Simulation summary

| Crystal | System | Functional | Remark | Mean polar off-centring of titanium along the a axis [Å] | b component of the average Ti polar displacement [Å] | Mean Ti polar displacement ⟨uc⟩ [Å] |
|---|---|---|---|---|---|---|
| BaTiO3 (perovskite, 8 f.u.) with N-for-O substitution (×2) and O vacancy (×1) | lowest-energy config. found, stress = 0, SG P1, pseudocubic a ≤ b ≤ c | LDA | not checked against measurements; includes local shifts around the defects | 0.004 | 0.078 | 0.074 |
| rutile TiO2 with 3 Ta for Ti and 1 Li for Ti in 16 formula units | lowest arrangement found, stress-free, space group Cm, the ideal rutile cell's axes a ≤ b | PBEsol | not checked against measurements; the rutile cell can't hold a distortion that may lower it; functionals disagree on how polar it is; undoped rutile TiO2 comes out much too soft; includes local shifts around the defects | 0.009 | 0.009 | 0.043 |
| perovskite-type CaTiO3 in which sodium replaces 4 of the calcium atoms and tantalum replaces 4 of the titanium atoms in 8 formula units | single stress-free SQS cell, P1, axes apc ≤ bpc ≤ cpc | LDA | not checked against measurements; the perovskite cell's tilts and polarity may come from its cation order; includes local shifts around the defects | 0.013 | 0.056 | 0.073 |
| perovskite-type BaTiO3 in which indium replaces 1 of the titanium atoms and fluorine replaces 1 of the oxygen atoms in 8 formula units | lowest-energy config. found, stress = 0, SG P1, pseudocubic a ≤ b ≤ c | PBEsol | not checked against measurements; includes local shifts around the defects | 0.092 | 0.120 | 0.067 |
| (111) BaTiO3/BaZrO3 perovskite SL | alternating 2 and 2 cation layers, stress-free, space group P1, pseudocubic axes with a ≤ b ≤ c | PBEsol | not checked against measurements; functionals disagree on whether it's polar | 0.009 | 0.053 | 0.059 |
| perovskite SrTiO3 with 1 Ba for Sr and 1 Hf for Ti in 8 formula units | one quasi-random cell, stress-free, space group R3, pseudocubic axes a ≤ b ≤ c | LDA | not checked against measurements; omits the quantum motion that keeps real SrTiO3 non-polar; includes local shifts around the defects | 0.056 | 0.056 | 0.056 |
| TiO2 in the rutile structure with Ti partially replaced by La and Sb (1 and 1, respectively, in 16 formula units) | most stable configuration found, cell and ions fully relaxed, P1 symmetry, ideal rutile axes (a ≤ b) | LDA | not checked against measurements; the rutile cell is partly reconstructed; the rutile cell can't hold a distortion that may lower it; undoped rutile TiO2 comes out much too soft; includes local shifts around the defects | 0.050 | 0.005 | 0.015 |
| anatase TiO2 with 1 Y for Ti and 1 interstitial Li in 16 formula units | lowest arrangement found, stress-free, space group P1, the ideal anatase cell's axes a ≤ b | LDA | not checked against measurements; includes local shifts around the defects | 0.008 | 0.005 | 0.000 |
| perovskite PbTiO3 with 1 Ti replaced by Zr in a supercell of 8 formula units | space group P4mm, zero stress, pseudocubic axes with a ≤ b ≤ c | PBEsol | not checked against measurements; functionals give different forms of the perovskite cell; includes local shifts around the defects | 0.000 | 0.000 | 0.351 |
| a (111) superlattice of perovskite BaTiO3 and CaTiO3 | 2 and 2 cation planes in turn, stress-free, space group R3, pseudocubic axes a ≤ b ≤ c | LDA | not checked against measurements | 0.077 | 0.077 | 0.077 |